First-principles data

Ta-doped β-Ga2O3 (C2/m, 4.17% of Ga sites substituted, 1.6×10²¹ cm⁻³) (periodic array of neutral dopants, site beside 6 O, at the undoped r2SCAN lattice, no spin-orbit coupling) was studied in HSE06 on r2SCAN geometries (remark: not checked against measurements), where its tantalum character of the conduction band edge equals 4.3 % and its Ec(minority spin) − Ec(majority spin) equals -0.028 eV.
Within TASK on r2SCAN+rVV10 geometries, 2H-MoSe2 (P63/mmc) doped on the Mo site to Ta/(Ta + Mo) = 12.5% (2.0×10²¹ cm⁻³) (bulk layered crystal, periodic array of neutral dopants, at the undoped r2SCAN+rVV10 lattice, no spin-orbit coupling) (remark: not checked against measurements) is found to have a tantalum character of the conduction band edge of 1.2 % and an Ec(minority spin) − Ec(majority spin) of 0.022 eV.